Computed values

Task: estimate the r²SCAN+rVV10 result for LaUO2I2 (space group No. 99).
Answer: ΔE to next VB (same spin) 0.14 eV

Task: estimate the r²SCAN result for CuAuSb3 (space group P-6c2).
Answer: N_3d(E_F) of Cu in states/(eV·Cu atom) 0.10, N_5d(E_F) of Au in states/(eV·Au atom) 0.091, N_5s(E_F) of Sb in states/(eV·Sb atom) 0.046 and N_5p(E_F) of Sb in states/(eV·Sb atom) 0.50